DFT results

CsK2In3F12 (R-3m)
functional: DFT-r2SCAN
electron effective mass: 0.65 m_e

C13H15AlN2 (P-1)
functional: r²SCAN+rVV10
electron effective mass: 5.50 m_e

GaInZn4O7 (P63/mmc)
functional: DFT-r2SCAN
electron effective mass: 0.23 m_e

TiZrK2O5 (Cmc21)
functional: DFT-r2SCAN
electron effective mass: 7.00 m_e